Calculated properties

Compound	System	Method	Remark	Peak position of the electron-impact ionization cross section [eV]
gaseous S(OH)2	name: dihydroxosulfur	binary-encounter-Bethe (BEB) theory on G0W0 levels//ωB97X-D3(BJ)	not checked against measurements	82
gaseous InMeEt	name: ethyl(methyl)indium	binary-encounter-Bethe (BEB) theory on G0W0 levels//ωB97X-D3(BJ)	not checked against measurements	70
gaseous CFClBr2	name: dibromochlorofluoromethane	binary-encounter-Bethe (BEB) theory on G0W0 levels//ωB97X-D3(BJ)	not checked against measurements	72
gaseous As(SiMe3)Cl2	name: dichloro(trimethylsilyl)arsine	binary-encounter-Bethe (BEB) theory on G0W0 levels//ωB97X-D3(BJ)	not checked against measurements	66
gaseous SiCl	name: chlorosilylidyne radical	binary-encounter-Bethe (BEB) theory on G0W0 levels//ωB97X-D3(BJ)	not checked against measurements	57
gaseous C2H3F	name: fluoroethylene	binary-encounter-Bethe (BEB) theory on G0W0 levels//ωB97X-D3(BJ)	not checked against measurements	88
gaseous AsH2(NEt2)	name: (diethylamino)arsine	binary-encounter-Bethe (BEB) theory on G0W0 levels//ωB97X-D3(BJ)	not checked against measurements	69
gaseous BOF2	name: difluorooxoboron	binary-encounter-Bethe (BEB) theory on G0W0 levels//ωB97X-D3(BJ)	not checked against measurements	114